- orthorhombic Sr2Nb2O7(010)/half-Heusler NbFeSb(100) interface: r2SCAN+rVV10 work of interfacial separation 1.24 J/m2, shortest nearest-neighbour distance across the interface 1.95 Å, dipole potential step across the interface 0.14 eV
- rutile-type ZnF2(110) covered by Ag(111): r2SCAN+rVV10 (remark: this method failed a lab check: a work of adhesion's change between two substrates) work of separation (WoS) 0.62 J/m2, work of adhesion W_ad (at most 2γ_metal) 0.62 J/m2, contact angle θ 120 deg
- α-CdP2(110)/ferroelectric orthorhombic ZrO2(210) interface: r2SCAN+rVV10 work of interfacial separation 1.02 J/m2, shortest nearest-neighbour distance across the interface 2.17 Å, dipole potential step across the interface 0.73 eV
- L10 MnPt(110)/tetragonal Co2B(110) interface: r2SCAN+rVV10 work of interfacial separation 4.12 J/m2, shortest nearest-neighbour distance across the interface 2.37 Å, work function difference (MnPt minus Co2B) -0.27 eV
- L12 NbIr3(110)/InSe(0001) [P63/mmc] interface: r2SCAN+rVV10 (remark: this method failed a lab check: work of separation) work of interfacial separation 1.26 J/m2
- orthorhombic Si2N2O(110)/trigonal La2O2S(0001) interface: r2SCAN+rVV10 work of interfacial separation 2.34 J/m2, shortest nearest-neighbour distance across the interface 1.64 Å, dipole potential step across the interface 2.19 eV
- tetragonal TiSb2(101)/tetragonal AgAuF4(110) interface: r2SCAN+rVV10 (remark: this method failed a lab check: work of separation) work of interfacial separation 4.61 J/m2
- orthorhombic CsS(011)/cubic Ge(110) interface: r2SCAN+rVV10 work of interfacial separation 0.44 J/m2, shortest nearest-neighbour distance across the interface 2.61 Å, dipole potential step across the interface -2.18 eV